polar o-phase (Pca21) ZrO2 (111) film with 5 layers of metal ions and vacuum on both sides, polar axis: c, adsorbed NH3: 1 per face, cell area: 46 Å²
functional: one-shot HSE06 on r2SCAN+rVV10 orbitals and geometries
remark: not checked against measurements; includes the effect of the field from its faces' net charge
surface excess energy per unit area relative to the parent crystal and gaseous NH3 at 0 K, averaged over both sides: 0.846 J m⁻²
E_form from bulk monoclinic P21/c and free molecular NH3 at 0 K: 304.1 meV per cation
energy of adsorption on the initially bare film, per NH3 (negative when energetically favoured): -1.140 eV

pristine Ru(0001), reaction Ru(chd)(CO)3 → C9H7O3Ru* + H* (by C-H scission; Ru(chd)(CO)3 = tricarbonyl(1,3-cyclohexadiene)ruthenium) at a full inhibitor layer of ethanol (bound by EtOH → C2H5O* + ½ H2; 5.7 per nm²), less one molecule per cell,, in-plane cell area 1.57 nm²
functional: r2SCAN+rVV10
remark: not checked against measurements; the inhibitors move aside, over an unknown barrier
reaction energy from the separated reactants to the adsorbed products: -0.91 eV

LuSi (lutetium monosilicide) (Cmcm), single-crystalline, (001) top surface, in-plane current with I ⟂ [100], specularity parameter p = 0 at all surfaces
functional: r2SCAN + a Boltzmann size-effect model
remark: not checked against measurements; its bulk resistivity comes from a calculation that missed its lab check
line resistivity at 295 K (5 nm CD, aspect ratio 1): 115 uOhm cm
line resistivity at 295 K (10 nm CD, aspect ratio 1): 70.9 uOhm cm
line resistivity at 295 K (20 nm CD, aspect ratio 1): 49.4 uOhm cm

gaseous chlorine (Cl2), Cl atom (bonded to Cl; one of 2 alike), in the isolated-molecule limit
functional: r2SCAN+rVV10
interatomic distance between bonded Cl atoms: 1.99 Å

gaseous MoI3⁺, triplet, cation of: molybdenum triiodide
functional: PBE0-D3(BJ)//ωB97X-D3(BJ)
remark: the singlet is spin-contaminated, so the true gap may differ much
singlet–triplet electronic energy gap (ES − ET): 0.30 eV

clean RuAl(110) slab, surface Ru atom (bonded to H, 6 Al and 4 Ru; level with the adsorbate-free surface's top heavy atom) beside intact adsorbed AlEt3, coverage = 1.00/nm2
functional: RPBE ΔSCF on r2SCAN+rVV10 geometries
remark: its lab check passed, but had no case like this
Ru 3d5/2 binding energy shift relative to the substrate peak: -0.04 eV

amorphous In-Ga-O with In:Ga = 1:1, O atom (of a hydroxyl; neighbours In at 2.24 Å (which has 6 O), In at 2.28 Å (5 O), In at 2.29 Å (6 O); H at 0.976 Å; 0.98 Å from the defect) at interstitial H (charge -1; as a hydroxyl; nearest metals In at 2.6 Å, In at 2.7 Å, Ga at 2.8 Å, In at 2.8 Å and In at 3.0 Å)
functional: r2SCAN ΔSCF
remark: a learned potential made the glass; the structure isn't a minimum in HSE06; metals trap two of the electrons, and in HSE06 such forms are almost never as stable as charge +1; includes a lasting rearrangement of the glass; without the cell's charged background, about 0.2 eV higher per unit of positive charge
EB(O 1s) − ⟨EB(O 1s, defect-free film)⟩: 1.54 eV

tetragonal HfO2 in P42/nmc with Mo at 12.5% of the cation sites and cation vacancies at 6.25% of the cation sites for charge neutrality, zero pressure, one Hf26Mo4O64 SQS
functional: r2SCAN+rVV10
remark: not checked against measurements; the tetragonal cell is distorted, and is tetragonal only on average
average ion-clamped dielectric constant ε∞: 4.99

beta-MoSi2 (P6222), interstitial Mg
functional: HSE06
remark: the guest may have taken a host atom's site; this charge state isn't settled
shortest Mg–Si separation, defect charge 0: 2.31 Å

Au adsorbed on free-standing single-layer 2H-WS2
functional: r2SCAN+rVV10
preferred charge state when the Fermi level lies at the middle of the band gap: 0.00 e

amorphous In-Zn-O with In:Zn = 1:2, O atom (bonded to 2 In and 2 Zn; 2.87 Å from the defect) at interstitial H (charge -1; as H on metal; nearest metals Zn at 1.6 Å, Zn at 1.8 Å, Zn at 2.3 Å, Zn at 3.1 Å and In at 3.3 Å)
functional: HSE06 on r2SCAN geometries
remark: such values missed their lab check; a learned potential made the glass; usually not the lowest form at this charge; includes a lasting rearrangement of the glass
¹⁷O QCC (C_Q): 4.06 MHz

H3PO4-mediated Si–N bond scission by water at the Si(OH)2-NH unit of the Si(OH)2NH(SiH2NH)2 ring (silicon nitride cluster model, aqueous phase), plus 3 explicit H2O, etchant conc. 1 M, proceeding associatively on a path other than the lowest found
functional: PBE0-D3(BJ)/SMD//B3LYP-D4
remark: this method missed its lab check; ωB97M-V's Si-N barriers are far below those from measured etch rates
maximum Gibbs energy rise from the reactants or any minimum to a later transition state at 25 °C: 45.7 kJ mol⁻¹